monoclinic HfO2, As_O, Wyckoff position 4e, coordinated by 3 Hf and 1 O at an average distance of 2.19 Å; r2SCAN with HSE06 band edges (remark: such peaks were too low in GaN; this method missed its lab check on levels); emission peak if radiative (hole capture at charge -1): 2.45 eV
hexagonal NbN (P-6m2), vacancy-mediated migration of Cu, substitutional on the Nb site, paired with V_Nb; optB86b-vdW on r2SCAN geometries (remark: not checked against measurements; activation energies built on it missed their lab check); migration barrier (within the (001) plane): 2.34 eV; upper bound on the migration barrier (in all three dimensions): 3.65 eV; top of the highest hop in which the guest moves (above the lowest guest-vacancy pair): 0.87 eV
Cl-transfer step from adsorbed SiH2Cl2 to the Ni(111) surface, SiH2Cl2* → SiH2Cl* + Cl*; RPBE//rev-vdW-DF2 (remark: it probably has a faster way to split; only an estimate, as no saddle converged; a reactant or product has no intact minimum); energy of the transition state relative to the gas-phase reactant: 0.59 eV
O-precovered Ru(0001) (7.9 O per nm²) with adsorbed H2, lateral cell area: 1.02 nm²; rev-vdW-DF2; shortest bond from adsorbate H to surface Ru: 1.82 Å; H-H bond length within the adsorbate: 0.85 Å
the gas-phase dissociation AlMe2(nBu) → AlMe2 + nBu; ωB97M-V//ωB97X-D3(BJ) (remark: not checked against measurements); bond dissociation energy at 0 K: 3.46 eV
hydrogenated amorphous SiCN with 39 atomic percent hydrogen (simulated as Si36N22C28H54), reaction Si-CH3 + CH3OH → Si-OCH3 + CH4 of one molecule with one Si-CH3 bond, for one typical 1.87 Å bond joining the target Si (neighbors: 1 H, 3 C) to the leaving C (neighbors: 3 H, 1 Si, angles to this bond 105°, 113° and 114°); r2SCAN on r2SCAN+rVV10 geometries (remark: barely checked against measurements; the glass is a bond-switching model; probably about 0.2 eV too low, to judge by coupled cluster on molecules); transition-state energy (relative to the free gas and the empty glass): 2.20 eV; activation barrier (from the molecule's lowest state beside the bond): 2.53 eV
isolated slab with 6 metal-atom layers built from bulk P42/nmc Hf0.5Zr0.5O2 in the (001) orientation, indexed on a 3.6 × 3.6 × 5.2 Å cell, Hf and Zr in alternate planes, in-plane lattice relaxed, with areas as cut, bare; r2SCAN+rVV10 (remark: not checked against measurements; the film left that phase as it relaxed, and what it became depends on the search); effective coordination number in cation layer 1 (counted from the surface, mean of both faces): 5.2; effective coordination number in cation layer 2 (counted from the surface, mean of both faces): 6.3; effective coordination number in cation layer 3 (counted from the surface, mean of both faces): 6.6
β-Si3N4, Mn_i, atoms exchanged with reservoirs of the pure elements; rev-vdW-DF2 with HSE06 band edges (remark: a lower state may be missing; not checked against measurements); formation energy with Fermi level in mid gap: 3.72 eV; most stable charge with Fermi level in mid gap: 1 e
stack of α-In2Se3 (fourfold side down), α-In2Se3 (fourfold side up) and α-In2Se3 (fourfold side down) (bottom to top) in AbBcA BcAaB AbBcA stacking, atomic planes listed from the bottom, A/B/C for anions and a/b/c for cations; LDA (remark: not checked against measurements); spacing between the facing atomic planes of layers 1 and 2 (from the bottom): 2.677 Å; spacing between the facing atomic planes of layers 2 and 3 (from the bottom): 2.961 Å
Pt monovacancy in a freestanding 1T-phase PtS2 monolayer; rev-vdW-DF2; most stable charge with Fermi level in mid gap: 0.00 e
methylated amorphous SiO2 (a model of SiOCH), with 2.8 Si-CH3 and 1.4 OH per nm², reaction O-H* + SiMe3(OMe) → O-SiMe3* + MeOH (SiMe3(OMe) = methoxytrimethylsilane), 1.45 nm² cell, gas at 10 Pa; transition-state theory on ωB97M-V//r2SCAN+rVV10 (remark: r2SCAN+rVV10 missed its lab check on sticking probabilities; one patch of a glass that a learned potential made; the slab may have a lower form); Arrhenius activation energy of the reaction from the adsorbed state (250 °C): 1.41 eV; log10 of the rate constant of the reaction from the adsorbed state in s⁻¹ (250 °C): -1.9; log10 of the reverse rate constant in s⁻¹ (250 °C): -2.8; log10 of the reaction probability per collision (250 °C): -12.3
gas-phase reaction Bi(OiPr)3 → BiH(OiPr)2 + Me2CO; ωB97M-V//PBE0-D3(BJ) (remark: not checked against measurements); activation enthalpy at 298 K (one step): 153.4 kJ/mol; Gibbs energy of activation at 298 K and 1 bar (one step): 151 kJ/mol; Gibbs energy of activation at 500 K and 1 bar (one step): 149 kJ/mol; Gibbs energy of activation at 700 K and 1 bar (one step): 146 kJ/mol
gas-phase reaction Cu(acac)(NH3) → Cu(acac) + NH3, acac: acetylacetonato; PBE0-D3(BJ); Cu-N distance to the leaving ligand in the reactant: 1.924 Å; total Wiberg-Mayer bond order to the leaving ligand: 0.35; relaxed force constant of the bond that breaks: 151 N/m; Bader charge on the leaving ligand in the reactant: 0.14 e; electronic dissociation energy to unrelaxed fragments: 154 kJ/mol
cubic Nb (Im-3m), C_i, at the lowest point of the migration energy curve; r2SCAN (remark: the same calculation in PBEsol missed its lab check); lowest principal value of the elastic dipole (positive if it expands the crystal): 7.9 eV; middle principal value of the elastic dipole (positive if it expands the crystal): 7.9 eV; highest principal value of the elastic dipole (positive if it expands the crystal): 14.9 eV
gas-phase unimolecular decomposition of the LaCl3(NH3) cation to LaCl2(NH3) + Cl⁺; ωB97M-V//ωB97X-D3(BJ) (remark: not checked against measurements); dissociation energy at 0 K: 8.89 eV
bare Ir(111), surface Ir atom (bonded to 9 Ir, and to C and Co of the adsorbate; 0.2 Å above the adsorbate-free surface's top heavy atom) beside intact adsorbed CoCp2, coverage 0.98 per nm²; r2SCAN+rVV10 (remark: partly dissociated, with a bond stretched by over 18%); shortest bond length Ir-Ir: 2.71 Å; longest bond length Ir-Ir: 2.83 Å; bond length Ir-C (to the adsorbate): 2.21 Å; bond length Ir-Co (to the adsorbate): 2.54 Å